Calculated properties

formula	system	functional	remark	core-level Mg 2p3/2 binding energy (from the vacuum level of the adsorbate-free surface, calibrated to one measured line) [eV]
bare MgO(100) surface	surface Mg atom (bonded to 5 O, and to Cl of the adsorbate; 0.1 Å above the adsorbate-free surface's top heavy atom; one of 4 alike) beside intact adsorbed TiCl4, surface coverage 0.71 nm⁻²	HSE06 ΔSCF on r2SCAN+rVV10 geometries	its lab check passed, but had no case like this; its calibration, in a metal, may not carry over; a bond of the surface opens	54.08